At the HSE06 on r²SCAN geometries level, the negative Frank partial dislocation in cubic GaSb (space group F$\bar{4}$3m, no. 216) (b = 1/3⟨111⟩, line direction ⟨110⟩, stacking fault on (111), lowest-energy core structure found, dislocation dipole array with core separation 18 Å) (remark: not checked against measurements; a split core, whose energy depends on the cell) shows a total energy per unit length of dislocation line, E$_{core}$ + E$_{el}$ + E$_{SF}$, Ga/Sb core average of 0.699 eV/Å.